Simulation summary

Crystal, Space group, Theory, Average distance d_avg from P to the 4 nearest atoms [Å]
Al5P2As3, "Cm, monoclinic", DFT (PBEsol), 2.381